Calculated properties

Within r2SCAN meta-GGA, CdCa2Sb2 in Pnma is found to have an electronic permittivity by r2SCAN of 10.75.